Computed values

Compound	Symmetry	System	Method	Remark	Computed gap between the highest occupied and lowest unoccupied levels [eV]
triclinic VNCl4	P-1	N_i⁰, calculated in a cell of 36 atoms	vdW-DF2	-	0.311
monoclinic K2ZrF6	C2/c	O_F (5-fold site), 1 in every 24 substituted	WC	-	1.009
orthorhombic GeSi2	Amm2	Vac_Si⁰ (site 4 of 4), calculated in a cell of 36 atoms	HSE06	-	0.137
trigonal SrMg5Bi4	P-3m1	La_Sr, 1 in every 4 substituted	HSE06	-	0.000
Rb2LiAlH6	Fm-3m	Ba substituting for Rb, 1 in 8	B1WC	-	0.000
orthorhombic FeSO4	Pmn21	-	r²SCAN	not the ground state	1.146
CuGa2AsSe2	I-4m2	Sn substituting for As, 1 in 9	N12	-	0.000
triclinic KCr3O8	P-1	Vac_Cr⁰ (4-fold site), calculated in a cell of 36 atoms	PBEsol	doubtful: it relaxed to a cell whose proportions differ from the given one's by over 8%	0.098
triclinic PbBi3Fe3TiO12	P1	Pb_Bi⁰ (site 2 of 3), calculated in a cell of 40 atoms	LDA	not the ground state; doubtful: the moment doesn't fit the electron count, so bands are partly filled on this k-mesh	0.000
triclinic In3Al3N4P2	P1	S_P (next to 4 Al), 1 in every 4 substituted	HSE06	-	0.000
Al3B3As4Sb2	P3m1	Si substituting for As (site 2 of 4), 1 in 12	HSE06	-	0.000
tetragonal CuHg2GaTe4	I-42m	Ni_Cu, 1 in every 4 substituted	r2SCAN+rVV10	-	0.000